DFT results

Mg<sub>2</sub>BaS<sub>3</sub> [Immm] by HSE06 hybrid DFT → lattice parameter a 4.092 Å, lattice parameter b 5.203 Å, unit-cell edge length c 12.98 Å, mass per unit volume 3.390 g cm⁻³, mean nearest-neighbor separation 2.617 Å, avg. distance from S to its 2 NNs 2.489 Å
AuPS<sub>2</sub> [Pm] by HSE06+D3 → lattice parameter a 5.495 Å, lattice parameter b 3.215 Å, unit-cell edge length c 5.540 Å, mass per unit volume 5.276 g cm⁻³, mean nearest-neighbor separation 2.102 Å, cell angle beta (conventional cell) 110.1 deg